Simulation summary

* trigonal ScPbTlCl₆ [P3̄1c]: r2SCAN+rVV10 ΔE_hull 44 meV atom⁻¹, cohesive energy 3.80 eV per atom, theoretical density 4.02 g/cm³, ΔEf with SOC -1.791 eV per atom
* tetragonal Al₄InRhY [P4/mmm]: r²SCAN ρ × λ (worst axis) 33.8 ×10⁻¹⁶ Ω m²
* BaCaMgCl6 [P-31c]: r2SCAN+rVV10 ΔE_hull 46 meV atom⁻¹, cohesive energy 4.21 eV per atom, theoretical density 2.65 g/cm³
* CmZnSbO [P4/nmm]: r2SCAN shifted to the HSE06 gap long-wavelength limit of the optical refractive index n∞ 3.36, ion-clamped dielectric constant 11.3, real part of the complex refractive index at 589 nm 3.95, optical anisotropy Δn in the long-wavelength limit 0.113, double refraction for 589 nm light 0.039, E_onset (direct absorption, α = 1/μm) 1.87 eV
* hexagonal InZr₄MgC₂ [P6̄m2]: r²SCAN theoretical E_gap 0.00 eV
* tetragonal RuCuSr₂O₆ [I4/m]: r2SCAN+U unscreened Drude ħω_p 1.48 eV, unscreened plasma energy (minimum over polarisation directions) 1.30 eV, solar-weighted absorptance of an optically thick sample 73 %, T_lum (film thickness 10 nm) 52 %, hyperbolic spectral bandwidth Δ(ħω) 0.00 eV, average interband ε₂ between 800 and 2500 nm 2.5
* tetragonal Rh₂VTa₅ [P4̄m2]: r²SCAN mean atomic volume 16.4 Å^3/atom
* La2PtAuGe4 [Amm2]: r²SCAN density of states at the Fermi energy including spin-orbit interaction 0.35 per eV per atom
* ScMgAgGa [F-43m]: r²SCAN shear modulus G 37.4 GPa, Young's modulus (Y) 96.8 GPa, ν 0.30, theoretical density 5.55 g/cm³, bulk modulus 78.8 GPa, AU 1.7
* monoclinic VAuBaTe₃ [P2₁/m]: r2SCAN+rVV10 formation energy from the elements -0.89 eV per atom
* tetragonal ScLaO₂S [P4mm]: r²SCAN average Bader charge of La 2.06 e, average Bader charge of Sc 2.04 e, average Bader charge of O -1.37 e, average Bader charge of S -1.37 e
* orthorhombic Al₂CoSr [Cmcm]: r²SCAN ρ × λ (worst axis) 105 ×10⁻¹⁶ Ω m²
* trigonal NpLiRbCl₆ [P3̄1c]: r2SCAN+rVV10 ΔE_hull 18 meV atom⁻¹, cohesive energy 3.93 eV per atom, theoretical density 3.24 g/cm³, ΔEf with SOC -2.232 eV per atom
* La2AuScTe5 [Cmc21]: r2SCAN+rVV10 average Bader charge of La 1.71 e, average Bader charge of Au -0.48 e, average Bader charge of Sc 1.67 e, average Bader charge of Te -0.92 e
* rhombohedral VCr₂MnTe₆ [R3]: r2SCAN+rVV10 density of states at the Fermi energy including spin-orbit interaction 0.49 per eV per atom
* orthorhombic ordered CuSn₀.₅Si₀.₅Te₂ [Fmm2]: r2SCAN+rVV10 theoretical E_gap 0.00 eV